First-principles data

amorphous ternary oxide containing gallium and zinc in a mole ratio of 2 to 1, Ga atom (bonded to 4 O; 2.42 Å from the defect) at an O vacancy holding two H (charge +2; as one H on metal and a hydroxyl; the missing O was bonded to 2 Ga and 2 Zn; nearest metals Ga at 1.9 Å, Zn at 1.9 Å, Ga at 2.4 Å, Zn at 2.5 Å and Zn at 3.3 Å) / LAK on r2SCAN geometries (remark: such values missed their lab check; a learned potential made the glass) / ⁷¹Ga quadrupolar coupling constant C_Q: 22.5 MHz
ScAl7N8 (Cm), Bi on Al's site, an ordered alloy, on the 2a site with 4 N neighbours at a mean 1.91 Å / DD-RSH-CAM (remark: a further charge may be stable) / most positive stable charge state: 2 e
wet-etch step in which HF and H3O⁺ in water jointly break the In-O bond of the In2O3 cluster model InCl2(H2O)-OIn(OH)2(H2O), 3 extra explicit H2O, [preassociated etchant] = 1 M, via initial coordination of the entering group to the metal / r2SCAN-D4/SMD//B3LYP-D4 (remark: this method missed its lab check; a structure keeps a stray imaginary mode; includes the metal's uptake of water; the metal may hold too few waters; forms with a further bridge, which can be much lower, were left out) / ΔG(separated reactants → reactant complex) at 25 °C: -119.7 kJ mol⁻¹
the gas-phase protolysis Ti(CH3)2Cp2 + CH3OH → Ti(CH3O)(CH3)Cp2 + CH4 / PBE0-D3(BJ)//ωB97X-D3(BJ) (remark: the same calculation in ωB97M-V missed its lab check on activation energies) / activation enthalpy at 298 K relative to the separated reactants on the singlet surface: 61.1 kJ mol⁻¹
beta-gallia (C2/m), hydrogen at an interstitial site neighboring a titanium dopant on a gallium site, Ga site with O coordination number 6 and average bond distance 2.00 Å, supercell moment 0 μB for charge +2, 1 μB for charge +1, metastable atomic arrangement for charge +1 / r2SCAN meta-GGA (remark: the pair isn't bound at some charges; from an extrapolated curve; such values missed their lab check) / structural relaxation energy of the q = +1 state from the atomic positions of the q = +2 state: 0.79 eV / Huang–Rhys factor on the q = +1 potential energy surface, starting from the q = +2 structure: 14
Pd in place of one Co atom 0.9 Å below the Co/Si-terminated CoSi(100) surface / r2SCAN+rVV10 on rescaled rev-vdW-DF2 geometries (remark: the same calculation in rev-vdW-DF2 missed its lab check on pure metals; the slab may have a lower magnetic state) / ΔE_seg (this site minus the equivalent site at 4.3 Å depth): -0.70 eV
amorphous Al2O3 with 7.2 OH/nm², band of the Al-O stretch of OH bonded to Al and Hf (one mode per cell) at the reacting site after the step O-H* + HfCl4 → O-HfCl3* + HCl, cell covering 1.1 square nanometres / GGA-PBEsol (remark: such values missed their lab check in r2SCAN+rVV10; one small patch, and a learned potential made the glass; other bonds also changed, which the equation doesn't show; the product may have lower forms) / harmonic vibrational wavenumber ν̃: 619 cm⁻¹
hydroxyl-terminated hexagonal La2O3(0001) with a surface OH density of 10.0 nm⁻², band of the O-H stretch of weakly hydrogen-bonded OH bonded to two La (mixed with the O-H stretch of OH bonded to three La; one mode per cell), cell covering 1.2 square nanometres / GGA-PBEsol (remark: not checked against measurements; one of several forms of this termination) / integrated IR absorption intensity per cell, polarised along the surface normal: 0.1 km/mol
CH3 adsorbed on Mo(110) already carrying 10.7 O adatoms per square nanometre, 1.12 nm² of surface per periodic cell / rev-vdW-DF2 (remark: this method missed its lab check on clean surfaces; the layer has a lower arrangement that the search missed) / binding energy to the surface (negative if bound): -2.38 eV
BaZrO3 in the perovskite structure with 1 Ta and 1 N substituting for Zr and O, respectively, per 8 f.u., zero-stress geometry in P4, lowest-energy atomic arrangement found, axes chosen so that a_pc ≤ b_pc ≤ c_pc / PBEsol on r2SCAN+rVV10 geometries (remark: not checked against measurements; its symmetry isn't settled) / ⟨Z*_aa⟩ of N: -2.23 e / average Born dynamical charge of N along b: -2.23 e / average Born effective charge of N along the c axis: -6.05 e
germanium (100)-(2×1) with a single hydrogen on each dimer atom, after 4.7 H per nm² are replaced by bromine, removal of one surface atom as GeBr(g), simulation cell with a 1.28 nm² cross-section parallel to the surface / rev-vdW-DF2//r2SCAN+rVV10 (remark: not checked against measurements; an upper bound) / ΔE_removal at the most favorable site found, with any ligands drawn from the surface: 3.97 eV
a bilayer of α-In2Se3-type In2S3 (fourfold side up) on α-In2Se3-type In2S3 (fourfold side down) sliding from AbBcA BaCcB to AbBcA CbAaC stacking, at +2% biaxial strain, sites lettered from the bottom, anions in capitals / DFT-LDA (remark: not checked against measurements) / cell parameter a (kept at the isolated-layer value, including the applied strain): 3.901 angstrom / change in the electrostatic potential step (top vacuum minus bottom vacuum): -20.4 mV / out-of-plane 2D switchable polarisation (magnitude of ΔP_z/2): 0.090 pC/m / maximum lateral force per unit area during interlayer sliding: 462 MPa / single-layer 2D elastic constant C11: 74.3 N/m / single-layer 2D elastic constant C12: 27.4 N/m
α-quartz germanium oxide, vacant oxygen site neighboring a fluorine dopant on an oxygen site, in the q = +1 charge state / r2SCAN meta-GGA (remark: such values missed their lab check) / initial-state ΔBE(Ge 2p) vs. defect-free crystal (single atom at r = 1.2 Å from defect center): 1.37 eV / initial-state ΔBE(O 1s) vs. defect-free crystal (single atom at r = 1.8 Å from defect center): 0.82 eV / initial-state ΔBE(O 1s) vs. defect-free crystal (single atom at r = 2.1 Å from defect center): 0.71 eV / initial-state ΔBE(Ge 2p) vs. defect-free crystal (single atom at r = 2.7 Å from defect center): 1.06 eV / initial-state ΔBE(O 1s) vs. defect-free crystal (single atom at r = 3.1 Å from defect center): 0.60 eV / initial-state ΔBE(O 1s) vs. defect-free crystal (single atom at r = 3.2 Å from defect center): 2.16 eV
β-trisilicon tetranitride, carbon dopant on a silicon site, N↑ − N↓ equivalent to 0 μB at q = -2 and 1 μB at q = -3 / r2SCAN meta-GGA (remark: one charge is never the lowest (negative U); one vibration describes it poorly; such barriers missed their lab check, and real ones can be far lower) / classical barrier for electron capture at charge state -2 (configuration-coordinate diagram): 0.92 eV
gaseous SiH3(OAc), name: (acetato)silane / binary-encounter-Bethe (BEB) theory on G0W0 levels//ωB97X-D3(BJ) (remark: not checked against measurements) / electron-impact ionisation rate coefficient for Maxwellian electrons at kT = 2 eV: 1.3e-16 m³/s / electron-impact ionisation rate coefficient for Maxwellian electrons at kT = 3 eV: 1.4e-15 m³/s / electron-impact ionisation rate coefficient for Maxwellian electrons at kT = 5 eV: 1.2e-14 m³/s / electron-impact ionisation rate coefficient for Maxwellian electrons at kT = 10 eV: 7e-14 m³/s
HfO2 (hafnium dioxide) (Pca21), vacant oxygen site neighboring a carbon dopant on an oxygen site, charge +3, spin 1/2, on the O site with 3 Hf at a mean 2.10 Å and the O site with 4 Hf at a mean 2.18 Å, about C1 symmetry, nucleus: Hf with 6 O at 2.03 to 2.22 Å and 1 C at 2.32 Å, 2.32 Å from the atom with the most spin / PBEsol on HSE06 geometries (remark: the electron may be partly the host's own; the isotropic part lacks core polarization) / A_iso(¹⁷⁷Hf): -10.9 MHz / ¹⁷⁷Hf anisotropic hyperfine parameter b (A∥ = a + 2b): 2.16 MHz